Calculated properties

With HSE06-D3(BJ)//r2SCAN+rVV10, we obtain for the reaction Si3H8(g) + H* → SiH3* + Si2H6(g) (exchange with a surface group; the molecule's Si atom gives one of its own H atoms to the leaving group, and takes the surface's) at a surface Si atom on H-covered Si(110) (surface cell area 1.25 nm²) (remark: not checked against measurements) a surface reaction barrier from the adsorbed reactant, E_act of 1.76 eV, an apparent barrier referenced to separated reactants of 1.26 eV, a reverse activation barrier measured from the adsorbed final state of 1.79 eV and an overall reaction barrier, maximum energy rise from any state to a subsequent state, including product desorption of 1.82 eV. With HSE06-D3(BJ)//r2SCAN+rVV10 with a CCSD(T) cluster correction, we obtain for the etch step (*O)3SiF + H2(g) → (*O)2SiHF + *OH (H2 breaking the Si-O back bond) on (101) surface of α-cristobalite SiO₂ with a single-silanol density of 4.9 nm⁻² (1.63 nm² supercell) (remark: r2SCAN+rVV10 missed its lab check on barriers) an E(TS) − E(adsorbed reactants) of 2.80 eV, a ΔE‡ measured from the separated reactants of 2.73 eV and a backward barrier of 1.23 eV. Calculations on the reaction Cl* + SiH2Cl2 → H* + SiHCl3 on Cl/Si₀.₅Ge₀.₅(100)-(2×1) (two Cl per dimer, one on each atom) (1.22 nm² surface unit cell) with r2SCAN+rVV10 (remark: this method missed its lab check on barriers; one random arrangement of the alloy) yield an ETS − EIS, with the adsorbed state as initial state (IS) of 1.38 eV and a transition-state energy referenced to the reactants at infinite separation of 1.13 eV. With HSE06-D3(BJ)//r2SCAN+rVV10, we obtain for the reaction BH2* → BH* + H* (decomposition of an adsorbed fragment; the group's H moves to a surface C atom that is two bonds from its site) at two neighbouring top atoms (C-BH2 and bare C) on 4H-SiC(0001̄), otherwise H-terminated (surface cell area 0.98 nm²) (remark: r2SCAN+rVV10 missed its lab check on barriers) a barrier height of 1.11 eV and a reverse activation barrier Ea(rev) of 1.18 eV. With optB88-vdW//r2SCAN+rVV10, we obtain for the reaction CHO2* + H* → H2 + CO2* at a full inhibitor layer of HCOOH (bound by HCOOH + NH2* → CHO2* + NH3; 4.3 per nm²) on a-Si₃N₄ with an areal density of 4.3 per nm² for NH₂ and 4.3 per nm² for NH (1.16 nm² surface unit cell) (remark: r2SCAN+rVV10 missed its lab check on layers' densities and losses; its edge-sharing tetrahedra may be unusually reactive; one patch of a glass that a learned potential made; the slab has a lower form) an activation energy Ea of 3.46 eV and a ΔE_rxn to the separated products of 1.94 eV. With HSE06-D3(BJ)//r2SCAN+rVV10, we obtain for the ligand transfer O* + COF2 → O-COF* + F*, which hands F to a top Hf atom (originally bonded to 5 O) on amorphous HfO₂ at zero adsorbate coverage (surface unit cell of 1.19 nm²) (remark: not checked against measurements; one patch of a glass that a learned potential made) a forward activation barrier starting from the adsorbed reactant of 0.09 eV, an energy of the TS referenced to the separated reactants of -2.06 eV and a barrier height for the reverse reaction of 1.11 eV. Calculations on the reaction Hhfac → hfac* + H* (by O-H scission; Hhfac = hexafluoroacetylacetone (enol)) on bare W(110) (1.13 nm² cell) with r2SCAN+rVV10 (remark: this method missed its lab check on barriers) yield an ETS − EIS, with the adsorbed state as initial state (IS) of 0.91 eV and a transition-state energy referenced to the reactants at infinite separation of -2.85 eV. Calculations on the reaction SnH3* → SnH* + H2(g) (elimination from an adsorbed fragment; the group's H leaves with one of its own H atoms) at two bonded surface atoms (Ge-SnH3 and Ge-H) on H-covered Ge(110) surface, apart from the reacting sites (surface cell area 1.36 nm²) with HSE06-D3(BJ)//r2SCAN+rVV10 (remark: not checked against measurements; a higher saddle may lie on the way; the surface rearranged as it relaxed) yield a barrier height of 1.51 eV and a reverse activation barrier measured from the adsorbed final state of 1.11 eV.